## NiRu3GeSi3 (Pm)
PBEsol results
energy of formation: -0.54 eV/atom

## TlNaGeF6 (F-43m)
PBEsol results
energy of formation: -2.47 eV/atom

## Au2CuSn (P21/m)
PET-MAD-S 1.6 (machine-learned potential) results
energy of formation: 0.01 eV/atom

## Pb3SiGe4 (P3m1)
PBEsol results
energy of formation: 0.29 eV/atom

## HfSi7C8 (P3m1)
PET-OMat-S (machine-learned potential) results
energy of formation: -0.17 eV/atom

## Pt9Fe2Mn (P4/mmm)
PBEsol results
remark: doubtful: it includes the strain energy of another functional's geometry
energy of formation: -0.20 eV/atom

## HfCoGe2Si2 (R3m)
PW91 results
energy of formation: -0.24 eV/atom

## Ga3P2As (I-4m2)
MACE-MPA-0+D3(BJ) (machine-learned potential) results
energy of formation: -0.38 eV/atom

## CO2 (P6422)
PBEsol results
energy of formation: -0.75 eV/atom

## AlNi6Ti (P4/mmm)
MACE-MPA-0 (machine-learned potential) results
energy of formation: -0.47 eV/atom

## D03 Fe3Si
r²SCAN+rVV10 results
remark: doubtful: it includes the strain energy of another functional's geometry
energy of formation: -0.21 eV/atom
experiment: formation enthalpy -93.72 kJ/mol

## ordered Mg0.4Zn0.6Se0.2Te0.8 (R3m)
vdW-DF-cx results
energy of formation: -0.54 eV/atom

## Sr2PbZrO6 (P4/mmm)
SevenNet-0 (machine-learned potential) results
energy of formation: -2.43 eV/atom

## ordered Ga0.5Al0.25In0.25As0.25Sb0.75 (Cm)
PBEsol results
energy of formation: -0.13 eV/atom

## SrSb2Cr2O8 (R-3)
PBE+U results
energy of formation: -2.10 eV/atom

## LuAuSn (F-43m)
PBE results
energy of formation: -0.79 eV/atom

## Na3AsS4 (P-421c)
PBEsol results
remark: doubtful: it includes the strain energy of another functional's geometry
energy of formation: -0.77 eV/atom

## GeO2 (I-4m2)
PBE results
energy of formation: -1.56 eV/atom
experiment: GeO2 (hexagonal, P3121): formation enthalpy -132.58 kcal/mol (298 K, fluorine bomb calorimetry)

## Sn2HfRuO6 (Fm-3m)
PBEsol results
remark: doubtful: the run may have ended in a false, metastable or unconverged electronic or spin state
energy of formation: -1.75 eV/atom

## SnMgN2 (P3m1)
PET-MAD-S 1.6 (machine-learned potential) results
energy of formation: -0.41 eV/atom

## ordered Ge2.5Sn0.5N4 (Pm)
r²SCAN results
remark: doubtful: it includes the strain energy of another functional's geometry
energy of formation: -0.05 eV/atom

## Ba2TiTaO6 (P4/mmm)
MACE-MPA-0 (machine-learned potential) results
energy of formation: -3.15 eV/atom

## WPt3Si4 (Pm)
r²SCAN+rVV10 results
energy of formation: -0.51 eV/atom

## PbTlI2Br (P21/m)
AM05 results
remark: doubtful: it includes the strain energy of another functional's geometry
energy of formation: -0.70 eV/atom